Simulation summary

crystal; space group; theory; result
SnPtMg2Sr; I4mm; r2SCAN; "states at the Fermi level per eV per atom of its element (Sr 4d) 0.63; states at the Fermi level per eV per atom of its element (Pt 5d) 0.23; states at the Fermi level per eV per atom of its element (Sn 5s) 0.034; states at the Fermi level per eV per atom of its element (Sn 5p) 0.98"
ordered Ba0.5Sr0.5Au5; Pmmm; r2SCAN; "states at the Fermi level per eV per atom of its element (Ba 5d) 0.59; states at the Fermi level per eV per atom of its element (Sr 4d) 0.45; states at the Fermi level per eV per atom of its element (Au 5d) 0.10"